DFT results

At the r2SCAN meta-GGA level, Th3Sb2Te in Immm, no. 71 shows a volume of 32.1 Å³ per atom.